Computed values

clean Cu2O(111), I atom (bonded to Cu of the surface) of reacted SiH2I2 (split into H2ISi (on Cu and O) and I (on Cu)), 0.81 nm⁻² coverage
functional: HSE06 ΔSCF on r2SCAN+rVV10 geometries
remark: its lab check passed, but had no case like this; another termination may be more stable; the surface is metastable, as it has a lower form; includes a rearrangement of the slab; other products may be lower
core-level I 3d5/2 binding energy (from the vacuum level of the adsorbate-free surface, calibrated to one measured line): 624.35 eV

clean Rh(111) surface, I atom (in I3Ti; bonded to Ti, and to Rh of the surface) of reacted TiI4 (split into I3Ti (on Rh) and I (on Rh)), 1.01 nm⁻² coverage
functional: PBEsol ΔSCF on r2SCAN+rVV10 geometries
remark: its lab check passed, but had no case like this; other products may be lower
core-level I 3d5/2 binding energy (from the Fermi level, calibrated to one measured line): 619.52 eV

HfO2(-111) (monoclinic, hydroxylated, 2.3 terminal OH nm⁻² + 2.3 bridging OH nm⁻²), I atom (bonded to Hf of the surface; accepting 2 H bonds from O) of reacted SiI4 (split into I3Si (on Hf and O) and I (on Hf)), 0.76 nm⁻² coverage
functional: PBEsol ΔSCF on r2SCAN+rVV10 geometries
remark: its lab check passed, but had no case like this; other products may be lower
core-level I 3d5/2 binding energy (from the vacuum level of the adsorbate-free surface, calibrated to one measured line): 623.71 eV

bare CoSi2(111), ending in a Si-Co-Si trilayer, I atom (in I2Si; bonded to Si) of reacted SiI4 (split into I2Si (on Co and Si) and 2 × I (on Co and Si)), coverage 0.91 per nm²
functional: r2SCAN ΔSCF on r2SCAN+rVV10 geometries
remark: its lab check passed, but had no case like this; other products may be lower
core-level I 3d5/2 binding energy (from the Fermi level, calibrated to one measured line): 619.74 eV

TiN(111), with a full layer of NH in the places of the next N, I atom (in I3Ti; bonded to Ti; accepting an H bond from N; one of 3 alike) of the adsorbed product of the step N-H* + TiI4 → N-TiI3* + HI, coverage 1.08 per nm²
functional: RPBE ΔSCF on r2SCAN+rVV10 geometries
remark: its lab check passed, but had no case like this; an idealized termination; the product may have lower forms
core-level I 3d5/2 binding energy (from the Fermi level, calibrated to one measured line): 618.61 eV